Calculated properties

DFT-PBEsol gives the band of the rock of CH3 bonded to Si (the highest in wavenumber of 3 such; 3 modes per cell) at the reacting site before the step O-SiMe3* + MoO2Cl2 → O-MoO2Cl* + SiMe3Cl (earlier: SiMe3(NMe2) binds at O-H and loses NMe2 as HNMe2) on α-cristobalite SiO2(101) with 4.9 single silanols per nm² (1.6 nm² cell) (remark: not checked against measurements; rough, from few k-points) an IIR per cell (in-plane, x + y) of 370 km/mol.
rev-vdW-DF2 predicts that the band of the rock of CH3 bonded to O (mixed with the O-C stretch of CH3 bonded to O; 2 modes per cell) at the reacting site after the step Si-H* + Hf(MeCp)2Me(OMe) → Si-Hf(MeCp)2(OMe)* + CH4 on (2×1)-reconstructed Si(100) surface with each dimer atom capped by a single H (simulation cell of 1.2 nm²) (remark: not checked against measurements; the product may have lower forms) has an out-of-plane IR intensity per cell of 6.7 km/mol.